First-principles data

Ni2PtCo2Mn3 [Fmm2, orthorhombic], +2.4% biaxial strain in the (001) plane; PBEsol+DMFT; largest long-lived d-shell local moment in the paramagnetic state 3.255 μ_B; max. d-shell μ_inst 3.482 μ_B
MnNi2Co3 [C2/m]; MACE-MPA-0 (machine-learned potential); compression modulus 171 GPa
CH4 [I-43m, cubic], at 1 GPa; PET-MAD-S 1.6+D3(BJ) (machine-learned potential) (remark: without LO-TO splitting); highest-frequency Γ mode without LO–TO splitting 3150 cm-1
Al3Ga2In2Sb7 [R3m, rhombohedral]; WC; atomic volume 30.5 Å³ per atom